Simulation summary

formula & symmetry & case & theory & result \\
\hline
trigonal scandium indium gallium oxide ScInGa$_{2}$O$_{6}$ & P3m1 & - & DFT (PBEsol) & mean electron mass 0.24 electron masses \\
W2ReO9 & Cmmm & +1.5% uniaxial strain along [100], other dimensions held & DFT-LDA & energy relative to the unstrained cell 4.189 meV/atom; uniaxial stress, positive in tension 6.604 GPa \\
cubic perovskite cesium cadmium chloride & - & (001) biaxial strain, ε$_{∥}$ = +3%, ε$_{⊥}$ = 0 & SevenNet-l3i5+D3(BJ) (machine-learned potential) & energy relative to the unstrained cell 11.24 meV/atom; mean in-plane stress, positive in tension 1.893 GPa \\
orthorhombic intermetallic CdIn & Cmmm & - & LAK & density of states at the Fermi level 0.417 states/eV per atom \\